First-principles data

PBEsol gives AuAgCuZn in F$\bar{4}$3m, #216 a resistivity ρ at 300 K of 5.8 uOhm cm.

HSE06 gives fluorite-type nickel disilicide (-1% biaxial strain parallel to (001)) a density of states within about 0.2 eV of the Fermi energy of 0.236 states/eV per atom, a Fermi velocity averaged over the Fermi surface of 7.533 10⁵ m/s, an E(ε) − E(0) of 1.179 meV/atom and an avg. in-plane stress (+ = tension) of -1.476 GPa.

rVV10 gives 2H-tantalum disulfide in P6$_3$/mmc, #194 (-3% biaxial strain parallel to (0001)) a density of states within about 0.2 eV of the Fermi energy of 0.764 states/eV per atom, an E(ε) − E(0) of 29.32 meV/atom and an avg. in-plane stress (+ = tension) of -8.365 GPa.

PBEsol gives ZnCd$_4$SSe$_4$ in Imm2, #44 (+3% [100]/[010] shear strain) an E(ε) − E(0) of 0.777 meV/atom and a τ of 0.317 GPa.

PBEsol gives CdSiN$_2$ in I$\bar{4}$2d, #122 a static dielectric constant ε$_0$ of 11.2.

rev-vdW-DF2 predicts that LaPdAs in I4$_1$md, #109 has a ΔH$_f$ of -1.22 eV/atom.

PBEsol predicts that orthorhombic cadmium stannate (remark: without LO-TO splitting) has a maximum zone-center phonon frequency (no LO-TO splitting) of 587 cm^-1.

r²SCAN gives Sc$_2$TiO in Cmmm, #65 a ΔH$_f$ of -1.51 eV/atom.

r²SCAN gives Ta$_3$Cu$_2$ in I4/mmm, #139 (at 4 GPa) a lowest ω$_{opt}$(Γ) (< 0 if imaginary) of 101.0 cm^-1.

HSE12 predicts that SrPd$_7$ in Fm$\bar{3}$m, #225 (remark: without LO-TO splitting) has a maximum zone-center phonon frequency (no LO-TO splitting) of 213 cm^-1.

HSE06 gives Cu$_2$ZnSiS$_2$Se$_2$ in Fmm2, #42 (at 2 GPa) a largest Si–ligand distance in the first coordination shell of 2.269 Å and a ΔV/V$_0$ of -2.557 %.

r²SCAN+D3(BJ)-ATM predicts that FrCsTiCl$_6$ in F$\bar{4}$3m, #216 has a ΔH$_f$ of -2.20 eV/atom.

HSE06+BSE predicts that InNbO4 in Pnc2 (+2.4% biaxial strain in the (001) plane) has a lowest direct exciton binding energy of 0.472 eV and a n$_{BSE}$(589 nm) of 2.359.

HSE06+D3(BJ) predicts that rhombohedral Bi2Te3 in R-3m has a computed minimum direct band gap of 0.610 eV. When it is measured, the smallest direct gap is 0.18 eV.

r²SCAN gives Hf$_3$TaSe$_6$Te$_2$ in P2/m, #10 (remark: doubtful: it includes the strain energy of another functional's geometry) a ΔH$_f$ of -1.25 eV/atom.

vdW-DF-C09 gives Sn$_2$Se$_3$S in Fmm2, #42 a lowest ω$_{opt}$(Γ) (< 0 if imaginary) of -52.78 cm^-1.

WC gives KCaAs in P4/nmm, #129 an average volume per atom of 32.8 A^3/atom.

PBEsol gives SrAuP in P6$_3$/mmc, #194 a lowest ω$_{opt}$(Γ) (< 0 if imaginary) of 59.76 cm^-1.

MACE-MPA-0 (machine-learned potential) gives ZrZnSn in P63/mmc (remark: doubtful: it relaxed to a cell whose proportions differ from the given one's by over 8%) an average volume per atom of 19.8 A^3/atom.

PBEsol gives Mg$_2$HfZrN$_4$ in P2/m, #10 an average volume per atom of 11.2 A^3/atom.

PBEsol gives ZrAgGe$_2$ in P4/nmm, #129 a density ρ of 8.151 g/cm³, a mean nearest-neighbor separation of 2.744 Å, a cell parameter a of 3.851 Å, a length of lattice vector c of 9.462 Å and an Ag-site bond length averaged over the 8 nearest neighbours of 2.726 Å.

HSE06 predicts that Y2In3Ga3As8 in P3m1 has a computed minimum direct band gap of 0.600 eV.

PBEsol predicts that NbPt$_2$ in Immm, #71 (+3% [010] uniaxial strain) has a density of states within about 0.2 eV of the Fermi energy of 0.529 states/eV per atom, a Fermi velocity averaged over the Fermi surface of 6.402 10⁵ m/s, an E(ε) − E(0) of 10.22 meV/atom and a uniaxial stress (tension positive) of 7.187 GPa.

SevenNet-l3i5 (machine-learned potential) predicts that TiNi$_2$B$_2$ in I4/mmm, #139 (remark: without LO-TO splitting) has a maximum zone-center phonon frequency (no LO-TO splitting) of 873 cm^-1.